Q: What does r2SCAN+rVV10 give for Mo₂Se₃S (P3m1)?
A: The m_e* is 0.75 mₑ.

Task: estimate the r2SCAN result for Sc2TiPd3 (Cmmm).
Answer: width of the photon-energy range with hyperbolic dispersion 0.00 eV and interband ε_2 averaged over 800–2500 nm 28

Task: estimate the r2SCAN+U result for K₄CuSi₂O₇ (P1̄).
Answer: average copper spin moment with its induced spin polarisation included 1 μ_B

Q: What does r2SCAN give for Cu₆PS₅Br (R3c)?
A: The K_0 is 75 GPa.

Q: What does r2SCAN give for Sr₂Au₃SnGe₄ (P4̄m2)?
A: The formation energy from the elements is -0.4 eV per atom.

Task: estimate the r2SCAN+rVV10 result for La₃MgBi₅ (P6₃/mcm).
Answer: interband ε_2 averaged over 800–2500 nm 26

Task: estimate the r2SCAN result for Sc₆SbSe₂S₃ (C2/m).
Answer: EFG V_zz (Sb) 3.43 ×10²¹ V/m², Sb-site field-gradient asymmetry parameter 0.20, abs(C_Q) for Sb 45.0 MHz, highest-frequency Sb NQR line 13.4 MHz, EFG V_zz (Se) 3.68 ×10²¹ V/m² and Se-site field-gradient asymmetry parameter 0.17

Task: estimate the r2SCAN result for ZrPd₅Au₂ (Pbam).
Answer: unscreened Drude plasma frequency ħω_p 3.79 eV, minimum principal-axis bare plasma energy ħω_p,min 3.08 eV, plasmonic FOM (−Re ε/Im ε) at 633 nm 0.10, solar absorptance at zero transmittance 39 %, visible transmittance T_vis at a film thickness of 10 nm 20 % and width of the photon-energy range with hyperbolic dispersion 0.00 eV

Task: estimate the HSE06 result for Cs₃BeCl₅ (I4/mcm).
Answer: calculated band gap 6.7 eV

Q: What does r2SCAN give for ScHfN (P3m1)?
A: The interband contribution to ε_2 at 0.5 eV is 14, the interband contribution to ε_2 at 0.75 eV is 13, the interband contribution to ε_2 at 1 eV is 31, the interband contribution to ε_2 at 1.25 eV is 26, the interband contribution to ε_2 at 1.5 eV is 10 and the interband contribution to ε_2 at 2 eV is 12.

Q: What does r2SCAN give for Mg₂AuZn (Fm3̄m)?
A: The DOS at the Fermi level is 0.27 per eV per atom.

Q: What does r2SCAN+U give for Fe6O5F7 (P1)?
A: The elastic constant C44 is 56.0 GPa, the elastic constant C55 is 78.6 GPa, the elastic constant C66 is 93.9 GPa, the elastic constant C14 is 10.1 GPa, the elastic constant C15 is -11.1 GPa and the elastic constant C16 is -10.8 GPa.

Task: estimate the r2SCAN result for Ba₂GaAl₂ (C2/m).
Answer: Ba 5d contribution to N(E_F) in states per eV per Ba atom 0.62, Ga 4s contribution to N(E_F) in states per eV per Ga atom 0.005, Ga 4p contribution to N(E_F) in states per eV per Ga atom 0.47 and Al 3p contribution to N(E_F) in states per eV per Al atom 0.55

Q: What does r2SCAN give for Rh3PtGa2 (P2/m)?
A: The EFG V_zz (Ga) is -3.51 ×10²¹ V/m², the Ga-site field-gradient asymmetry parameter is 0.37, the abs(C_Q) for Ga is 14.5 MHz and the highest-frequency Ga NQR line is 7.42 MHz.

Task: estimate the r2SCAN result for Ba₃Ni(CN)₃ (P6₃/m).
Answer: average Bader volume of Ba 30.6 Å³, average Bader volume of Ni 21.1 Å³, average Bader volume of C 12.0 Å³ and average Bader volume of N 19.9 Å³

Task: estimate the r2SCAN result for LuTl₃ (Pm3̄m).
Answer: EFG V_zz (Lu) 0.00 ×10²¹ V/m², EFG V_zz (Tl) 28.4 ×10²¹ V/m² and Tl-site field-gradient asymmetry parameter 0.00

Q: What does r2SCAN give for AgTiO3 (P-1)?
A: The dE_g/dP is -27.2 meV/GPa, the calculated band gap volume deformation potential is 2.64 eV, the calculated logarithmic volume derivative of the minimum direct bandgap is 1.93 eV, the volume scaling exponent of the magnetic moment is 0.37 and the incompressibility K is 96.8 GPa.

Q: What does r2SCAN give for Y3AgAu2In3 (P-62m)?
A: The Y 4d contribution to N(E_F) in states per eV per Y atom is 0.51, the Ag 4d contribution to N(E_F) in states per eV per Ag atom is 0.031, the Au 5d contribution to N(E_F) in states per eV per Au atom is 0.056, the In 5s contribution to N(E_F) in states per eV per In atom is 0.026 and the In 5p contribution to N(E_F) in states per eV per In atom is 0.27.

Q: What does r2SCAN give for Ba₂Zn₅Ga₃ (P4̄m2)?
A: The Ba 5d contribution to N(E_F) in states per eV per Ba atom is 0.96, the Zn 3d contribution to N(E_F) in states per eV per Zn atom is 0.009, the Ga 4s contribution to N(E_F) in states per eV per Ga atom is 0.053 and the Ga 4p contribution to N(E_F) in states per eV per Ga atom is 0.46.

Q: What does r2SCAN give for Sc₅HfAs₆ (C2/m)?
A: The small-sphere absorption in water over the 400–700 nm range is 12 μm²/μm³ and the small-sphere absorption in water over the 700–1350 nm range is 5.7 μm²/μm³.

Q: What does r2SCAN give for MgPdGa (Pnma)?
A: The interband contribution to ε_2 at 3 eV is 8.8 and the interband contribution to ε_2 at 5 eV is 5.3.

Task: estimate the r2SCAN result for HfRh₅Al₄ (P4/mmm).
Answer: K_0 210 GPa

Q: What does r2SCAN+U give for CsPu₂F₈ (C2/m)?
A: The spin polarization of the current is 100 %.

Q: What does r2SCAN give for Nb₂Mn₅AlB₂ (P4/mbm)?
A: The DOS at the Fermi level is 0.35 per eV per atom.